According to r²SCANh, rhombohedral NaAgClI (R3m, #160) (under 2 GPa pressure) has a calculated lowest direct bandgap of 3.201 eV. At the PBE+D3(BJ) level, rhombohedral Ga₅Sb₄As (R3m, #160) shows a V/N of 27.9 Å^3/atom. At the r2SCAN level, wurtzite gallium(III) antimonide (P6₃mc, #186) shows a V/N of 28.7 Å^3/atom. At the PBEsol level, cubic potassium bismuth oxide (K₃BiO₃) (P2₁3, #198) ((111) biaxial strain, ε = -1.5%) shows a cell length a of 8.298 Å, a ρ_calc of 4.353 g cm⁻³, an average distance from each atom to its closest neighbor of 2.322 Å, a shortest O–neighbor distance in the first coordination shell of 2.061 Å, a longest O–X distance (X = first-shell neighbor) of 2.066 Å and a (111) out-of-plane strain of 1.248 %. According to r2SCAN, hexagonal hafnium ruthenium silicide (HfRuSi) (P6̄2m, #189) has a V/N of 15.5 Å^3/atom. According to MACE-MPA-0 (machine-learned potential), hexagonal vanadium tantalum carbide (VTaC₂) (P6̄, #174) (under biaxial strain of +2.4% in the (112̄0) plane, other dimensions fixed) has a strain energy of 20.59 meV per atom and a ⟨σ∥⟩ (tension positive) of 11.84 GPa. At the LDA level, orthorhombic intermetallic InCuAu₂Sn₂ (Immm, #71) (remark: doubtful: it includes the strain energy of another functional's geometry) shows a formation energy per atom of -0.10 eV atom⁻¹. At the LAK level, orthorhombic HfTaGeO₆ (Imm2, #44) (under 15 GPa pressure) shows an electronic DOS in a window of about ±0.2 eV centered on the Fermi energy of 0.094 states/eV per atom. At the PBE level, V2Mo3Ge2Si (Ibam) shows a net magnetic moment μ of 0.00 μ_B/atom. At the LDA level, trigonal TiMo₃Se₄Te₄ (P3m1, #156) shows an electronic DOS in a window of about ±0.4 eV centered on the Fermi energy of 0.321 states/eV per atom. According to SevenNet-0 (machine-learned potential), FeNiTe2 (P-3m1) has a formation energy per atom of -0.10 eV atom⁻¹. At the PBEsol level, cubic intermetallic LiIrIn₂ (Fm3̄m, #225) shows an electronic DOS in a window of about ±0.2 eV centered on the Fermi energy of 0.361 states/eV per atom, a mean Fermi velocity ⟨vF⟩ of 8.999 10⁵ m/s, an intraband plasma frequency ωp (isotropic average) of 6.966 eV and a direction-averaged ρλ of 9.584 10⁻¹⁶ Ω m².